DFT results

Formula & Space group & observed & Functional & Result \\
\hline
lead fluoride (PbF$_4$) & R$\bar{3}$c & PbF4 (I4/mmm): formation enthalpy = -225 kcal/mol (298 K) & r2SCAN+rVV10 & formation energy from the elements -2.04 eV atom⁻¹ \\
TbTaO4 & P2/c & - & r²SCAN & mean atomic volume 12.3 A^3/atom \\
4H-SnSe$_2$ & P6$_3$mc & - & r2SCAN with spin-orbit coupling & VBM spin splitting (r2SCAN) 3 meV; r²SCAN spin-splitting energy ΔE at the CBM 3 meV; r2SCAN Rashba coefficient α$_R$ at the CBM 0.16 eV Å; single-axis share of the spin texture at the conduction band minimum in r²SCAN 99 %; valley splitting at the valence band maximum (r2SCAN) 3 meV \\
potassium antimonide (K$_3$Sb$_2$) & C2/m & - & r2SCAN+rVV10 & formation energy from the elements -0.53 eV atom⁻¹ \\
sodium zirconium niobium nitride (NaZr$_2$NbN$_4$) & Cmmm & - & PBEsol, at 300 K with vibrations & vibrationally corrected PBEsol equilibrium volume at 300 K 11.61 A^3/atom \\
K$_2$S$_2$O$_7$ & C2 & K2S2O7 (C2/c): density = 2.512 g/cm³ (298 K) & r²SCAN & crystal density 2.31 g/cc; energy of cohesion 4.26 eV atom⁻¹ \\
rubidium tantalum oxide (Rb$_3$TaO$_4$) & Pmn2$_1$ & - & r2SCAN+rVV10 & formation energy from the elements -2.42 eV atom⁻¹ \\
barium magnesium selenide (BaMgSe$_2$) & Cmc2$_1$ & - & r2SCAN+rVV10 & lowest optical phonon frequency at Γ 39 cm⁻¹; highest phonon frequency at Γ with the non-analytical term correction 352 cm⁻¹; average polar-mode frequency ⟨ω⟩ 107 cm⁻¹ \\